We ran PBEsol on HSE06 geometries on Al on In's site next to Mo on In's site in bixbyite In2O3 [Ia-3] (charge +2, spin 1/2, on the In site with 6 O at a mean 2.18 Å and the In site with 6 O at a mean 2.19 Å, about C1 symmetry, nucleus: Mo with 6 O at 1.81 to 2.24 Å, part of the defect and with the most spin) (remark: transition-metal guests' couplings missed their lab check; the orbital term is left out, and may be large) and found that its isotropic ⁹⁵Mo hyperfine coupling a is 50.7 MHz and its molybdenum-95 axial hyperfine coupling b (A∥ = a + 2b) is 28.0 MHz. We ran r²SCAN on a C–Hf defect pair (C$_{O}$–Hf$_{Si}$) in alpha-quartz silicon(IV) oxide [No. 154] (in its lowest form at each charge) (remark: the pair may not be bound; the supercell may bias an open shell's anisotropy; not checked against measurements) and found that its P$_{min}$ (q = 0), lowest principal value of the elastic dipole tensor P$_{ij}$ (P > 0 for expansion) is 0.7 eV, its intermediate eigenvalue of the elastic dipole tensor in charge state 0 (positive for lattice expansion) is 6.6 eV and its largest eigenvalue of the defect force-dipole tensor at charge 0 (positive when the defect expands the lattice) is 14.1 eV. We ran RPBE on a single molybdenum adatom on Al(111) whose surface layer is a quarter Pt (remark: not checked against measurements; the search for paths was incomplete; a lower site may have been missed; the adatom is metastable, as it's lower once it enters or rearranges the surface; it may sink or react before it hops; a saddle lies slightly off the traced path; the added element's arrangement is assumed) and found that its activation energy for adatom exchange with a surface atom is 0.084 eV. We ran HSE06 on r2SCAN geometries on an O atom (of a hydroxyl; neighbours In at 2.17 Å (which has 6 O), In at 2.20 Å (6 O), In at 2.27 Å (6 O); H at 0.974 Å; 0.97 Å from the defect) at an O vacancy holding two H (charge +2; as one H on metal and a hydroxyl; the missing O was bonded to 1 In and 2 Ga; nearest metals Ga at 2.0 Å, Ga at 2.1 Å, In at 2.4 Å, In at 3.0 Å and Ga at 3.7 Å) in a-In-Ga-O (cation ratio In:Ga = 2:1) (remark: such values missed their lab check; a learned potential made the glass) and found that its C_Q (e²qQ/h) of ¹⁷O is -5.45 MHz and its η (EFG) is 0.41. When a F–Y defect pair (F$_{O}$–Y$_{Ge}$) in quartz-type germanium(IV) oxide (charge 0, atom: O with 1 Ge at 1.71 Å and 1 Y at 2.08 Å, 2.1 Å from the defect) is calculated with PBEsol ΔSCF on r2SCAN geometries (remark: such values missed their lab check), the O 1s core-electron binding energy shift (ΔCEBE) relative to the pristine lattice is -1.49 eV. We ran HSE06 ΔSCF on r2SCAN+rVV10 geometries on a Si atom (in C3H9Si; bonded to 3 C, and to O of the surface) of reacted SiMe3Cl (split into C3H10OSi (with OH from the slab, with no bond to the surface) and Cl (on Ga)) on (0001) face of GaN with three quarters of its outermost gallium atoms bound to OH and the remainder to H$_2$O (coverage 0.95 per nm²) (remark: not checked against measurements; the slab has an unscreened polarization field; the surface is metastable, as it has a lower form; other products may be lower) and found that its ΔE$_B$(Si 2p3/2) relative to Si bound to one Cl and 3 C in gaseous (CH3)3SiCl is -1.10 eV. When dissociation of adsorbed Al(N(CH$_3$)$_2$)F into adsorbed Al(N(CH$_3$)$_2$) and an adsorbed F atom on Al-terminated D023-ZrAl$_3$(110) is calculated with harmonic transition-state theory on r2SCAN+rVV10//rev-vdW-DF2 (remark: the same calculation in rev-vdW-DF2 missed its lab check on barriers), the log10 k$_{fwd}$ (s⁻¹) at 200 °C is 4.1, the log10 k$_{fwd}$ (s⁻¹) at 300 °C is 5.6, the log10 k$_{fwd}$ (s⁻¹) at 400 °C is 6.6 and the common logarithm of the rate constant of the back reaction in s⁻¹ per site, at 300 °C and unit coverages is 9.8. When a Ga atom (bonded to 3 O at 1.78 to 1.83 Å and 1 Cl at 2.26 Å; bonded to the added Cl; 6.3 Å into the amorphous InGaZnO4 from the interface) at an O vacancy with added Cl (charge +1; 6.4 Å into the amorphous InGaZnO4 from the interface) in a stack of amorphous SiO$_2$ on an amorphous InGaZnO$_4$ substrate (structural model 2) is calculated with PBEsol ΔSCF on HSE06 geometries (remark: atoms' shifts narrowly missed their lab check; one small model of the interface; includes a wider rearrangement of the stack), the XPS binding-energy shift of Ga 2p from the same atom's defect-free value is 0.24 eV, the Ga 2p binding-energy shift excluding final-state screening, vs. the same atom with no defect is 0.39 eV and the Ga 2p ΔBE, final-state part (with defect minus without, same atom) is -0.15 eV. When a wurtzite-phase Al$_{0.67}$Sc$_{0.33}$N (0001) layer between two grounded Ti-terminated TiN (111) contacts (8 cation planes thick, ordered alloy with zigzag chains of the rarer cation, rock-salt TiN strained to fit the film, abrupt single-domain model, with Pt in place of the metal of the electrode's first plane at its top interface) is calculated with r2SCAN+rVV10 (remark: not checked against measurements; the electrode is strained by up to 5.6%; an electrode reconstructed; such voltages were far off in lab checks, mostly with the wrong sign), the top-minus-bottom electron barrier asymmetry at D = 0, expressed as a voltage is 0.76 V. When w-AlN with 6.25% O on the anion sublattice and 2.08% compensating vacancies on the cation sublattice ((0001) film at 0% biaxial strain, Al47N45O3 cell, uniform polarization reversal through the layered hexagonal structure) is calculated with r2SCAN+rVV10, the switched charge density along c divided by two (P$_s$) is 130.8 μC/cm2, the mean displacement of the anion sublattice relative to the cation sublattice is 1.168 angstrom and the Z* of an anion averaged over its travel is -2.89 e. When a W-for-Hf substitution (W$_{Hf}$) in hafnium(IV) oxide [No. 29] (charge +1, spin 1/2, about C1 symmetry, nucleus: Hf with 7 O at 2.03 to 2.26 Å, 3.48 Å from the atom with the most spin) is calculated with DD-PBE0 on HSE06 geometries (remark: the electron may be partly the host's own), the local spin population from Voronoi analysis is 0.003 electrons. When Ni at the coincidence interface of Ru(0001) with Ti(0001) (one solute atom per 1.01 nm², matched at 16:13 surface cells, rotated by 13.9°, Ti strained by 2.2% and 2.2%) is calculated with RPBE (remark: not checked against measurements; an idealized interface, with no sites tried inside the Ti), the minimum segregation energy over all sites, relative to a substitutional site in bulk Ru (negative if bound) is -0.55 eV.